First-principles data

Experiment gives OsB2 (Pmmn) a Young's modulus of 410 GPa, a density of 12.83 g/cm³ (orthorhombic, theoretical density from lattice) and a bulk modulus of 365 GPa.
Task: estimate the r²SCAN result for orthorhombic OsB2 (Pmmn).
Answer: modulus of elasticity in shear 180 GPa, E 456 GPa, negative ratio of transverse to axial strain 0.27, density ρ 12.8 g/cm3, bulk modulus (K) 322 GPa and universal elastic anisotropy index 0.86

Task: estimate the r²SCAN result for BaMgZn (C2/m).
Answer: PDOS(EF) of barium 5d orbitals per eV per atom of Ba 1.35 and PDOS(EF) of zinc 3d orbitals per eV per atom of Zn 0.007

Task: estimate the r²SCAN result for Sr4Mg3Ga (P4/mmm).
Answer: average volume per atom 35 Å³ per atom

Q: What does r²SCAN give for Sc6PdC4 (Cmcm)?
A: The NN Sc–C separation is 2.18 angstrom and the NN Sc–Pd separation is 2.72 angstrom.